{"formula": "trigonal Li5B4", "sg": "P-3m1, No. 164", "case": "spin-orbit: if heavy", "xc": "r2SCAN meta-GGA", "resistivity at 300 K of a square wire 8 nm wide in r2SCAN, with any correction for spin-orbit coupling [μΩ cm]": 20.6}
{"formula": "rhombohedral Ca2MgN", "sg": "R-3m, No. 166", "xc": "r2SCAN meta-GGA", "resistivity at 300 K of a square wire 8 nm wide in r2SCAN, with any correction for spin-orbit coupling [μΩ cm]": 23.7, "Drude lifetime of the electrons at 300 K in r2SCAN, with any correction for spin-orbit coupling [fs]": 11.5, "phonon-limited resistivity at 77 K by Ziman's formula in r2SCAN, with any correction for spin-orbit coupling [μΩ cm]": 3.67, "plasma energy in r2SCAN, with any correction for spin-orbit coupling [eV]": 4.67, "rise of the phonon-limited resistivity with temperature at 300 K in r2SCAN, with any correction for spin-orbit coupling [% per K]": 0.353, "ratio of the highest to the lowest resistivity by direction in r2SCAN, with any correction for spin-orbit coupling": 59.42}
{"formula": "Ti3NbN4", "sg": "P63/mmc", "case": "spin-orbit: if heavy", "xc": "r2SCAN meta-GGA", "resistivity at 300 K of a square wire 8 nm wide in r2SCAN, with any correction for spin-orbit coupling [μΩ cm]": 55.6}
{"formula": "orthorhombic Sc3SiSe2", "sg": "Immm, No. 71", "case": "spin-orbit: if heavy", "xc": "r2SCAN meta-GGA", "resistivity at 300 K of a square wire 8 nm wide in r2SCAN, with any correction for spin-orbit coupling [μΩ cm]": 28.7}
{"formula": "tetragonal ScGeO", "sg": "P4/nmm, No. 129", "xc": "r2SCAN meta-GGA", "resistivity at 300 K of a square wire 8 nm wide in r2SCAN, with any correction for spin-orbit coupling [μΩ cm]": 18.7, "Drude lifetime of the electrons at 300 K in r2SCAN, with any correction for spin-orbit coupling [fs]": 8.8, "phonon-limited resistivity at 77 K by Ziman's formula [μΩ cm]": 1.97, "plasma energy in r2SCAN, with any correction for spin-orbit coupling [eV]": 6.59, "rise of the phonon-limited resistivity with temperature at 300 K in r2SCAN, with any correction for spin-orbit coupling [% per K]": 0.364, "ratio of the highest to the lowest resistivity by direction in r2SCAN, with any correction for spin-orbit coupling": 70.63}
{"formula": "tetragonal In2PS", "sg": "P4/mmm, No. 123", "case": "spin-orbit: if heavy", "xc": "r2SCAN meta-GGA", "resistivity at 300 K of a square wire 8 nm wide in r2SCAN, with any correction for spin-orbit coupling [μΩ cm]": 23.6}
{"formula": "tetragonal LiCuBe7", "sg": "I41md, No. 109", "case": "spin-orbit: if heavy", "xc": "r2SCAN meta-GGA", "resistivity at 300 K of a square wire 8 nm wide in r2SCAN, with any correction for spin-orbit coupling [μΩ cm]": 21.2}
{"formula": "rhombohedral Ti3N", "sg": "R-3c, No. 167", "case": "spin-orbit: if heavy", "xc": "r2SCAN meta-GGA", "resistivity at 300 K of a square wire 8 nm wide in r2SCAN, with any correction for spin-orbit coupling [μΩ cm]": 62.5}
{"formula": "tetragonal ScTiCN", "sg": "P4/mmm, No. 123", "case": "spin-orbit: if heavy", "xc": "r2SCAN meta-GGA", "resistivity at 300 K of a square wire 8 nm wide in r2SCAN, with any correction for spin-orbit coupling [μΩ cm]": 79.8}
{"formula": "Mg2B2N", "sg": "R-3m", "case": "spin-orbit: if heavy", "xc": "r2SCAN meta-GGA", "resistivity at 300 K of a square wire 8 nm wide in r2SCAN, with any correction for spin-orbit coupling [μΩ cm]": 20.7}
{"formula": "orthorhombic Ti3InO", "sg": "Cmcm, No. 63", "xc": "r2SCAN meta-GGA", "resistivity at 300 K of a square wire 8 nm wide in r2SCAN, with any correction for spin-orbit coupling [μΩ cm]": 43.1, "Drude lifetime of the electrons at 300 K in r2SCAN, with any correction for spin-orbit coupling [fs]": 13.3, "phonon-limited resistivity at 77 K by Ziman's formula in r2SCAN, with any correction for spin-orbit coupling [μΩ cm]": 6.26, "plasma energy in r2SCAN, with any correction for spin-orbit coupling [eV]": 2.54, "rise of the phonon-limited resistivity with temperature at 300 K [% per K]": 0.393, "ratio of the highest to the lowest resistivity by direction in r2SCAN, with any correction for spin-orbit coupling": 2.91}
{"formula": "Co4Si7P", "sg": "P-43m", "case": "spin-orbit: if heavy", "xc": "r2SCAN meta-GGA", "resistivity at 300 K of a square wire 8 nm wide in r2SCAN, with any correction for spin-orbit coupling [μΩ cm]": 24.8}
{"formula": "Cu4AlSi", "sg": "Amm2", "case": "spin-orbit: if heavy", "xc": "r2SCAN meta-GGA", "resistivity at 300 K of a square wire 8 nm wide in r2SCAN, with any correction for spin-orbit coupling [μΩ cm]": 15.0}
{"formula": "hexagonal V2MoN3", "sg": "P-6m2, No. 187", "case": "spin-orbit: if heavy", "xc": "r2SCAN meta-GGA", "resistivity at 300 K of a square wire 8 nm wide in r2SCAN, with any correction for spin-orbit coupling [μΩ cm]": 23.5}
{"formula": "ScZr3Be2B6", "sg": "P6/mmm", "case": "spin-orbit: if heavy", "xc": "r2SCAN meta-GGA", "resistivity at 300 K of a square wire 8 nm wide in r2SCAN, with any correction for spin-orbit coupling [μΩ cm]": 27.4}
{"formula": "hexagonal Ti5Ge3", "sg": "P63/mcm, No. 193", "xc": "r2SCAN meta-GGA", "resistivity at 300 K of a square wire 8 nm wide in r2SCAN, with any correction for spin-orbit coupling [μΩ cm]": 45.0, "Drude lifetime of the electrons at 300 K in r2SCAN, with any correction for spin-orbit coupling [fs]": 15.4, "phonon-limited resistivity at 77 K by Ziman's formula [μΩ cm]": 6.81, "plasma energy in r2SCAN, with any correction for spin-orbit coupling [eV]": 2.38, "rise of the phonon-limited resistivity with temperature at 300 K in r2SCAN, with any correction for spin-orbit coupling [% per K]": 0.381, "ratio of the highest to the lowest resistivity by direction in r2SCAN, with any correction for spin-orbit coupling": 2.09}
{"formula": "Sc4MgB4N3", "sg": "P-3m1", "case": "spin-orbit: if heavy", "xc": "r2SCAN meta-GGA", "resistivity at 300 K of a square wire 8 nm wide in r2SCAN, with any correction for spin-orbit coupling [μΩ cm]": 45.7}
{"formula": "tetragonal Pd5CuBe3", "sg": "I4mm, No. 107", "case": "spin-orbit: if heavy", "xc": "r2SCAN meta-GGA", "resistivity at 300 K of a square wire 8 nm wide in r2SCAN, with any correction for spin-orbit coupling [μΩ cm]": 18.4}
{"formula": "orthorhombic Y2AlSi", "sg": "Amm2, No. 38", "case": "spin-orbit: if heavy", "xc": "r2SCAN meta-GGA", "resistivity at 300 K of a square wire 8 nm wide in r2SCAN, with any correction for spin-orbit coupling [μΩ cm]": 24.0}
{"formula": "hexagonal Sc2ZnB6", "sg": "P6/mmm, No. 191", "case": "spin-orbit: if heavy", "xc": "r2SCAN meta-GGA", "resistivity at 300 K of a square wire 8 nm wide in r2SCAN, with any correction for spin-orbit coupling [μΩ cm]": 14.8}
{"formula": "orthorhombic Sc4NiB6", "sg": "Cmmm, No. 65", "case": "spin-orbit: if heavy", "xc": "r2SCAN meta-GGA", "resistivity at 300 K of a square wire 8 nm wide in r2SCAN, with any correction for spin-orbit coupling [μΩ cm]": 14.6}
{"formula": "Y2AlGe2", "sg": "P4/mbm", "case": "spin-orbit: if heavy", "xc": "r2SCAN meta-GGA", "resistivity at 300 K of a square wire 8 nm wide in r2SCAN, with any correction for spin-orbit coupling [μΩ cm]": 61.0}
{"formula": "Fe3Co3Al4Si2", "sg": "Imm2", "case": "spin-orbit: if heavy", "xc": "r2SCAN meta-GGA", "resistivity at 300 K of a square wire 8 nm wide in r2SCAN, with any correction for spin-orbit coupling [μΩ cm]": 21.1}
{"formula": "Ca4Sc3N5", "sg": "R-3m", "case": "spin-orbit: if heavy", "xc": "r2SCAN meta-GGA", "resistivity at 300 K of a square wire 8 nm wide in r2SCAN, with any correction for spin-orbit coupling [μΩ cm]": 24.9}